Ag2InGaS4 (P-3m1) was studied in DFT (PBEsol), where its atomic volume equals 21.7 Å3/atom.
Ca2Sr2SiGe (P-4m2) (at p = 3 GPa) was studied in TM, where its atomic volume equals 30.9 Å3/atom.